Calculated properties

VIrGa [P-62m] by MACE-MPA-0 (machine-learned potential) (remark: without LO-TO splitting) -> top zone-centre optical mode 231 cm-1
K2SeSO5 [P1] by HSE06 (remark: without LO-TO splitting) -> top zone-centre optical mode 1148 cm-1
rhombohedral GaIn$_4$P$_2$Sb$_3$ [No. 160] by PET-OMat-S (machine-learned potential) (remark: without LO-TO splitting) -> top zone-centre optical mode 291 cm-1
rhombohedral Bi$_2$LuNaO$_6$ [No. 146] by r²SCAN (remark: without LO-TO splitting) -> top zone-centre optical mode 551 cm-1
rhombohedral SnSi$_7$ [No. 146] by r²SCAN (remark: without LO-TO splitting) -> top zone-centre optical mode 472 cm-1
cubic Zr$_3$SiC [No. 221] by r²SCAN (remark: without LO-TO splitting) -> top zone-centre optical mode 578 cm-1
orthorhombic Hf$_4$C$_3$O [No. 65] by PET-OMAD-S (machine-learned potential) (remark: without LO-TO splitting) -> top zone-centre optical mode 666 cm-1
SrCoS2O8 [C2/m] by HISS (remark: without LO-TO splitting) -> top zone-centre optical mode 1304 cm-1
cubic AgGeSb [No. 216] by PET-OMAD-S (machine-learned potential) (remark: without LO-TO splitting) -> top zone-centre optical mode 120 cm-1
tetragonal AgSr$_2$LiO$_4$ [No. 123], +1.5% strain applied along the [001] axis by MACE-MPA-0+D3(BJ) (machine-learned potential) (remark: without LO-TO splitting) -> top zone-centre optical mode 551 cm-1
Mg2NbPd3 [P4/mmm], +1% biaxial strain in the (100) plane by PBEsol (remark: without LO-TO splitting) -> top zone-centre optical mode 283 cm-1
monoclinic Cd$_3$PbS$_4$ [No. 8], fixed PbCd$_3$Se$_4$ cell by HSE06 (remark: without LO-TO splitting) -> top zone-centre optical mode 262 cm-1
monoclinic ZnCd$_3$Se$_3$Te [No. 6], -1.6% biaxial strain parallel to (010) by PET-MAD-S 1.6 (machine-learned potential) (remark: without LO-TO splitting) -> top zone-centre optical mode 214 cm-1
Pb2Mn2S3Te [Pm] by MACE-MPA-0 (machine-learned potential) (remark: not the ground state; without LO-TO splitting) -> top zone-centre optical mode 285 cm-1
monoclinic PtNiNb [No. 15] by HSE06 (remark: without LO-TO splitting) -> top zone-centre optical mode 277 cm-1
ReB2 [R-3m] by r²SCAN (remark: without LO-TO splitting) -> top zone-centre optical mode 882 cm-1